SnO2:Se (P42/mnm, 1.04% of O sites, [Se] = 5.7×10²⁰ cm⁻³), periodic charge-neutral dopants, lattice of the undoped crystal from r2SCAN, site point group m, no spin-orbit coupling; TASK on r2SCAN geometries (remark: not checked against measurements; another form is close in energy, and other methods may prefer it); theoretical mean energy of the lowest Se p level in the gap (above the valence band edge) 0.28 eV; theoretical bottom of the lowest Se p level in the gap (above the valence band edge) 0.27 eV; theoretical top of the lowest Se p level in the gap (above the valence band edge) 0.30 eV; filling of the lowest Se p level in the gap 100 %; share on Se of the lowest Se p level in the gap 26 %